Calculations on C_i–P_C in 4H-SiC in P63mc, no. 186 (C_h site, net magnetic moment 0 μB at q = +3 and 1 μB at q = +2, not the lowest-energy form but a metastable one at q = +2) with DD-r²SCAN (remark: it has rearranged away from the named sites; the pair isn't bound at some charges; such values missed their lab check) yield a vertical emission energy for radiative electron capture at charge state +3 of 1.07 eV, a vertical optical transition energy for electron ionization at q = +2 of 2.58 eV, a vertical emission energy for radiative capture of a hole by the defect in charge state +2 of 0.92 eV and a vertical photoionization energy for hole emission from charge state +3 of 2.43 eV.

Calculations on V_Al–Sc_Al in wurtzite AlN (spin-polarized, total moment 3 μB at charge state 0 and 2 μB at charge state -1) with HISS (remark: the spin is unsure; such values missed their lab check) yield a vertical emission energy for radiative electron capture at charge state 0 of 3.46 eV, a vertical optical transition energy for electron ionization at q = -1 of 5.16 eV, a vertical emission energy for radiative capture of a hole by the defect in charge state -1 of 1.46 eV and a vertical photoionization energy for hole emission from charge state 0 of 3.16 eV.